DFT results

Q: What does r2SCAN meta-GGA give for hexagonal indium(II) sulfide in P6_3/mmc, hexagonal?
A: The electronic permittivity by r2SCAN is 6.16.

Q: What does r2SCAN meta-GGA give for orthorhombic Sm3CuO in Cmcm, orthorhombic (remark: 4f moments left out)?
A: The net moment is 0.06 μB/atom.